(001)-oriented B1 ZrN surface, film 11.4 angstroms in thickness by DFT-r2SCAN → E<sub>surf</sub> 1.54 J/m²
(010)-oriented orthorhombic NiIrGeSi surface (Pmc2<sub>1</sub>), film 17.8 angstroms in thickness by DFT-r2SCAN (remark: doubtful: it includes the strain energy of another functional's geometry) → E<sub>surf</sub> 2.58 J/m²
InGaN2 (P3m1), (11-20) surface, 6.7 Å film by PBE+D3(BJ) (remark: doubtful: it includes the strain energy of another functional's geometry) → E<sub>surf</sub> 1.59 J/m²
Li3ZnSn (R3m), (11-20) surface, 4.6 Å film by DFT-PBE → E<sub>surf</sub> 0.58 J/m²
(001)-oriented rock-salt ScN surface (Fm-3m), film 9.0 angstroms in thickness by DFT-PBEsol (remark: doubtful: it includes the strain energy of another functional's geometry) → E<sub>surf</sub> 1.38 J/m²
(100)-oriented orthorhombic platinum nickel germanide PtNiGe<sub>2</sub> surface (Pmn2<sub>1</sub>), film 7.2 angstroms in thickness by DFT-PBE → E<sub>surf</sub> 1.24 J/m²
(110)-oriented cubic HfSr<sub>2</sub>SiO<sub>6</sub> surface (Fm-3m), film 10.9 angstroms in thickness by r2SCAN+D3(BJ) (remark: doubtful: it includes the strain energy of another functional's geometry) → E<sub>surf</sub> 2.84 J/m²
(001)-oriented monoclinic Ir<sub>2</sub>SbAsS<sub>2</sub> surface (P2<sub>1</sub>), film 11.8 angstroms in thickness by PET-OMAD-S+D3(BJ) (machine-learned potential) → E<sub>surf</sub> 1.89 J/m²
(010)-oriented eta2-CuAl surface, film 4.0 angstroms in thickness by MACE-MPA-0 (machine-learned potential) → E<sub>surf</sub> 1.13 J/m²
CsCl-type RbBr (Pm-3m), (110) surface, 11.5 Å film by DFT (LDA) → E<sub>surf</sub> 0.23 J/m²
(100)-oriented tetragonal cadmium zinc telluride Cd<sub>2</sub>ZnTe<sub>3</sub> surface (I-4m2), film 6.8 angstroms in thickness by PBE+D3(BJ) (remark: doubtful: it includes the strain energy of another functional's geometry) → E<sub>surf</sub> 0.44 J/m²
(101)-oriented tetragonal intermetallic Na<sub>2</sub>Zn surface (I4/mcm), film 11.2 angstroms in thickness by PBE+D3(BJ) (remark: doubtful: it includes the strain energy of another functional's geometry) → E<sub>surf</sub> 0.42 J/m²